DFT results

Compound; Space group; Case; Method; Remark; Result
F-covered Ru(0001) (4.0 F atoms per nm² on the terrace); -; etch step *RuF5 + *F → RuF6(g) (the Ru is an adatom, and takes F from the terrace), 1.01 nm² cell; r2SCAN+rVV10; "not checked against measurements; the open-shell product is less sure"; "net reaction energy after product desorption 6.40 eV; product desorption energy, starting from its lowest-energy adsorption mode found 5.15 eV"
clean IrO2(110) with adsorbed SiCl4; -; coverage 0.83 per nm², reacted: split into SiCl3 (on Ir and O) and Cl (on Ir), 1 Si-Cl bond opened; r2SCAN+rVV10; "this method missed its lab check; the thin slab distorts; other products may be lower"; adsorption energy of the reacted state relative to the gas-phase molecule (negative if exothermic) -4.02 eV
CuAu-I Ga0.5Al0.5As; -; substitutional chlorine impurity at the arsenic site (Cl_As), an ordered alloy, in the growth that favours it most, with chemical potentials relative to the elements of -2.26 eV for Cl and -0.9 eV for As; r2SCAN with HSE06 band edges; not checked against measurements; "formation energy (charge +2, Fermi level at VBM) 0.34 eV; formation energy (charge 0, Fermi level at VBM) 2.81 eV; formation energy (charge -1, Fermi level at VBM) 4.64 eV; formation energy (charge -2, Fermi level at VBM) 6.68 eV; formation energy with the Fermi level at midgap 2.19 eV"
amorphous In-Ga-Zn-O (In:Ga:Zn = 2:1:2); -; "H that isn't a hydroxyl's at interstitial H (charge 0; with a neutral H atom or a hole on O)"; HSE06 on r2SCAN geometries; "a learned potential made the glass; such forms are almost never the stable ones; most sites ionize in HSE06"; "¹H isotropic hyperfine coupling a_iso averaged over 6 sites 886 MHz; lowest of 6 site values of the isotropic ¹H hyperfine parameter 639 MHz; maximum isotropic ¹H hyperfine coupling constant over 6 sites 1060 MHz; 1σ dispersion in the isotropic part of the ¹H hyperfine tensor over 6 sites 155 MHz"
an antiparallel bilayer of ZrSe2 in AbC AcB stacking; -; under a vertical pressure of 8 GPa, sites lettered from the bottom, anions in capitals; rev-vdW-DF2 with spin-orbit coupling; not checked against measurements; change in average atomic-site electrostatic potential from the bottom layer to the top layer 58.7 mV
gas-phase dissociative electron attachment e⁻ + HfEtCl2 → HfEtCl⁻ + Cl; -; -; r2SCAN-D4//ωB97X-D3(BJ); not checked against measurements; thermodynamic threshold energy at 0 K 4.65 eV
diamond cubic Si; #227; chromium interstitial (Cr_i), with the pure elements as reservoirs; hybrid DFT (HSE06); "a lower state may be missing; a hybrid suits this metal reservoir poorly; not checked against measurements"; "formation energy with the Fermi level at midgap 1.45 eV; stable charge state q at midgap EF 1 e; formation energy (charge +1, Fermi level at VBM) 0.88 eV; formation energy (charge 0, Fermi level at VBM) 1.91 eV"
4H-SiC; -; oxygen–arsenic complex (O_i–As_Si), 4H polytype, charge 0, spin 1/2, on the quasi-cubic site of Si, about C1 symmetry, nucleus: C with 4 Si at 1.89 Å, 3.51 Å from the atom with the most spin; PBEsol on HSE06 geometries; "this charge is never the stable one; probably depends on the cell's size"; "isotropic ¹³C hyperfine coupling constant 34.2 MHz; b(¹³C) (where A∥ = a + 2b) -0.04 MHz; net spin within the atom's Voronoi cell 0.007 electrons"
aqueous reaction H3PO4 + Zn(OH)(OSn(OH)3)(H2O)2 → Sn(OH)3(OP(O)(OH)2) + Zn(OH)2(H2O)2; -; undissociated molecules at 1 mol/L in pure water, no explicit solvent; ωB97M-V/C-PCM//B3LYP-D4; checked against only a few measurements; Gibbs free energy of reaction at 25 °C 10.9 kJ/mol
tetragonal (P42/nmc) ZrO2 with Ti on 6.25% of the cation sites; -; clamped to the polar phase's (001) plane at -3% biaxial strain, in its own lowest orientation, one quasi-random Zr30Ti2O64 cell; DFT (LDA); not checked against measurements; "pseudocubic lattice parameter, shortest axis 4.845 angstrom; length of the middle pseudocubic axis 5.045 angstrom; long-axis lattice parameter of the pseudocubic cell 5.166 angstrom"
gas-phase dissociation FeCpCl⁺ → FeCp⁺ + Cl; -; -; ωB97M-V//ωB97X-D3(BJ); "not checked against measurements; a ground state's spin is unsure; spin-contaminated"; 0 K dissociation energy 2.97 eV
the reaction HF* + O* → OH* + F* on Cu(111); -; -; optB88-vdW//rev-vdW-DF2; not checked against measurements; ΔrE for separately adsorbed species -0.83 eV
monoclinic HfO2; P21/c; vanadium (V, which isn't a vacancy) on Hf's site, net spin 0 μB at charge +1 and 1 μB at charge 0; DD-r2SCAN + one-dimensional multiphonon theory with HSE06 coupling; "the host also self-traps holes; depends on where the coupling is taken; such values missed their lab check badly, and real capture can be far faster"; direct multiphonon-emission cross section for valence-band hole capture at room temperature, q = 0 4.4e-17 cm²
C; #227; magnesium substitutional (Mg_C), charge -2, no free-carrier scattering, 1e20 defects/cm³; r2SCAN + T-matrix and Boltzmann transport; this method missed its lab check on dopants that give free carriers; "lattice thermal conductivity κL at room temperature for a boundary mean free path of 20 nm 60.3 W/(m K); lattice thermal conductivity κL at room temperature for a boundary mean free path of 100 nm 155 W/(m K); lattice thermal conductivity κL at room temperature for a boundary mean free path of 1000 nm 305 W/(m K)"
amorphous Al2O3 surface bearing 7.2 OH groups per nm²; -; "MoO2Cl2 adsorbed on a full inhibitor layer of 1,2,4-triazole (bound by triazole + OH* → C2H2N3* + H2O; 2.7 per nm²), less one molecule per cell,, 1.11 nm² cell"; ωB97M-V//r2SCAN+rVV10; "not checked against measurements; one patch of a glass that a learned potential made; the slab has a lower form"; molecular adsorption energy, E(surface + molecule) − E(surface) − E(molecule) -1.43 eV
Ti adatom on free-standing single-layer hexagonal BN with a four-atom vacancy (one N plus its three nearest neighbours) whose 6 rim atoms are singly H-terminated; -; -; r2SCAN+rVV10; this method missed its lab check; "binding energy at the global-minimum site with respect to the free atom, positive if bound 0.91 eV; transition-state energy for penetration relative to the free atom 0.16 eV; formation energy at the most stable site, referenced to bulk Ti 3.97 eV; formation energy of the pass-through transition state, referenced to bulk Ti 5.03 eV; most favorable site energy, adatom on the perfect sheet as reference -0.07 eV; relative energy of the pass-through transition state (zero: adatom on pristine sheet) 0.99 eV"
dried a-SiO2 with strained, exposed Si sites and 1.4 free OH/nm²; -; reaction SiH3Cl → SiH3* + Cl*, 1.45 nm² cell, gas at 10 Pa; transition-state theory on ωB97M-V//r2SCAN+rVV10; "r2SCAN+rVV10 missed its lab check on sticking probabilities; one patch of a glass that a learned potential made; the slab has a lower form"; "Arrhenius activation energy referenced to the adsorbed state at 250 °C 0.67 eV; log k (base 10, k in s⁻¹) for the surface reaction from the adsorbed state at 250 °C 5.4; decadic logarithm of the reverse reaction rate constant, k in s⁻¹, at 250 °C -17.3; log10 of the reactive uptake coefficient at 250 °C -6.3"
amorphous InGaZnO4; -; "Ga atom (bonded to 4 O; to 5 O without the defect; 3.60 Å from the defect) at interstitial H (charge -1; as a hydroxyl; nearest metals Ga at 2.4 Å, Ga at 2.6 Å, Zn at 2.9 Å, In at 2.9 Å and Zn at 3.0 Å)"; DFT (r2SCAN); "such values missed their lab check; a learned potential made the glass; it may ionize in a larger cell; metals trap two of the electrons, and in HSE06 such forms are almost never as stable as charge +1; includes a lasting rearrangement of the glass"; "gallium-71 quadrupolar coupling C_Q -12.6 MHz; electric field gradient asymmetry parameter 0.83"
bare W(110) surface; -; "tricarbonyl(cycloheptatriene)molybdenum adsorbed on a full inhibitor layer of 3-hexyne (bound by hexyne → C6H9* + ½ H2; 3.4 per nm²), 1.48 nm² cell"; r2SCAN+rVV10; not checked against measurements; molecular adsorption energy, E(surface + molecule) − E(surface) − E(molecule) -0.63 eV
the reaction NCCN* → 2 CN* on Ir(211); -; -; optB88-vdW//rev-vdW-DF2; not checked against measurements; ΔrE for separately adsorbed species -1.24 eV
p(2×1)-O/Mo(110) (0.5 ML, threefold hollow); -; "Hf atom (in C9H17HfN2; bonded to 2 N and 5 C, and to 2 O of the surface) of reacted HfCp(NMe2)3 (split into C9H17HfN2 (on Mo and O) and C2H6N (on Mo)), coverage 0.89 per nm²"; r2SCAN+rVV10; other products may be lower; height above the topmost non-hydrogen atom of the adsorbate-free surface 1.8 angstrom
TiN(100) (clean surface); -; "MoCl5 adsorbed on a full inhibitor layer of 3-hexyne (bound by hexyne → C6H9* + ½ H2; 2.8 per nm²), less one molecule per cell,, 1.78 nm² cell, gas at 10 Pa"; transition-state theory on r2SCAN+rVV10; "not checked against measurements; its electronic state is in doubt; with estimated vibrations"; log10(equilibrium coverage) of the molecularly adsorbed species at 400 °C, as a fraction of sites and with reactions neglected 0.0
Si + Br system (two neutral atoms in free space); -; lowest electronic state found, spin-unrestricted; scalar-relativistic r2SCAN; -; "number of spin-up minus spin-down electrons with the atoms 1.1 Å apart 1; number of spin-up minus spin-down electrons with the atoms 1.2 Å apart 1; number of spin-up minus spin-down electrons with the atoms 1.3 Å apart 1; number of spin-up minus spin-down electrons with the atoms 1.4 Å apart 1; number of spin-up minus spin-down electrons with the atoms 1.5 Å apart 1; number of spin-up minus spin-down electrons with the atoms 1.6 Å apart 1"
gas-phase reaction SiF3Br → SiF2Br + F; -; -; a collision-limit estimate on ωB97M(2)//PBE0-D3(BJ); not checked against measurements; "log10(k∞,max/s⁻¹) at 200 °C -54.7; log10(k∞,max/s⁻¹) at 300 °C -42.0; log10(k∞,max/s⁻¹) at 400 °C -33.1"